- NiRhF$_6$ in R-3: PBEsol (remark: doubtful: the moment doesn't fit the electron count, so bands are partly filled on this k-mesh) density of states within about 0.4 eV of the Fermi level 0.728 states/eV per atom, spin polarisation near the Fermi level -39.69 %, largest spin moment on one atom 1.743 μB
- Si4GeSn3 in P3m1, neutral Ge vacancy, 32-atom cell: PBEsol density of states within about 0.4 eV of the Fermi level 0.246 states/eV per atom
- Ag4Cu2Al7In in Pm, close pair: vdW-DF-C09 density of states within about 0.4 eV of the Fermi level 0.343 states/eV per atom
- Co$_5$Ni$_3$Ag$_2$ in P3m1, substitutional Rh on the Co site (site 5 of 5), 20% Rh: r2SCAN density of states within about 0.4 eV of the Fermi level 0.813 states/eV per atom, spin polarisation near the Fermi level -61.89 %, net spin moment of the cell 10.4 μB, largest spin moment on one atom 2.072 μB
- Ba2P in Cmce, S substituting for P, 1 in 8: HSE06 density of states within about 0.4 eV of the Fermi level 0.485 states/eV per atom
- Ca$_3$Pt$_2$In$_3$ in P31m: r2SCAN density of states within about 0.4 eV of the Fermi level 0.520 states/eV per atom
- W2Mo3AlN6 in P3m1, neutral W vacancy (site 2 of 2), 48-atom cell: PBEsol density of states within about 0.4 eV of the Fermi level 0.520 states/eV per atom
- Nb6InS8 in P3, neutral S interstitial, 30-atom cell: HSE06 (remark: doubtful: the average over energy may be far from the value at the Fermi level itself, and can even change the other way) density of states within about 0.4 eV of the Fermi level 0.118 states/eV per atom
- φ-AgIn$_2$ in I4/mcm, substitutional As on the In site, 1 in 16: r2SCAN density of states within about 0.4 eV of the Fermi level 0.347 states/eV per atom
- TaNbW$_4$ in P-3m1: HSE06 density of states within about 0.4 eV of the Fermi level 0.423 states/eV per atom
- MoRu$_2$Ni in P4/mmm, substitutional Zn on the Ni site, 1 in 8: PBEsol density of states within about 0.4 eV of the Fermi level 0.878 states/eV per atom
- Sc$_6$CoTe$_2$ in P-62m, neutral Te-on-Sc antisite (13-fold site), 27-atom cell: r2SCAN density of states within about 0.4 eV of the Fermi level 0.895 states/eV per atom
- Sc$_2$Co$_2$Si in C2/m, neutral Si-site vacancy, 35-atom cell: HSE06 density of states within about 0.4 eV of the Fermi level 0.566 states/eV per atom
- BaRuAs in P4/nmm: HSE06 density of states within about 0.4 eV of the Fermi level 0.473 states/eV per atom
- TiTaCr$_4$ in F-43m, substitutional Sc on the Ti site, 1 in 4: r2SCAN+rVV10 density of states within about 0.4 eV of the Fermi level 0.582 states/eV per atom
- MgLa5Sc2 in I4mm, neutral Sc-on-Mg antisite, 32-atom cell: BEEF-vdW density of states within about 0.4 eV of the Fermi level 1.399 states/eV per atom
- NbWV$_2$S$_8$ in P3m1, neutral S-site vacancy (site 6 of 8), 36-atom cell: HSE06+D3(BJ) density of states within about 0.4 eV of the Fermi level 0.115 states/eV per atom, spin polarisation near the Fermi level -43.55 %, net spin moment of the cell 6.842 μB, largest spin moment on one atom 1.123 μB
- gamma′-TiCo$_3$, substitutional Ni on the Co site, 1 in 24: PBEsol density of states within about 0.4 eV of the Fermi level 1.338 states/eV per atom, spin polarisation near the Fermi level -11.78 %, net spin moment of the cell 4.617 μB, largest spin moment on one atom 0.273 μB
- TaIrSi in Pnma, substitutional Ag on the Ir site, 12.5% Ag: LDA density of states within about 0.4 eV of the Fermi level 0.383 states/eV per atom
- Hf$_2$ZrC$_2$N in P-3m1, neutral Zr-on-Hf antisite, 24-atom cell: HSE06 density of states within about 0.4 eV of the Fermi level 0.129 states/eV per atom
- tetragonal Ni2PdIrSi2 in P4mm, neutral Ni antisite on the Pd site (NiPd), 24-atom host supercell: r2SCAN density of states within about 0.4 eV of the Fermi level 0.380 states/eV per atom
- PtPd$_3$Se$_8$ in C2/m, neutral Pt self-interstitial, 36-atom cell: rVV10 density of states within about 0.4 eV of the Fermi level 0.412 states/eV per atom
- Sc$_8$C$_5$ in C2/m: LDA density of states within about 0.4 eV of the Fermi level 0.665 states/eV per atom
- CaAuAlGe in R3m: r2SCAN-L density of states within about 0.4 eV of the Fermi level 0.284 states/eV per atom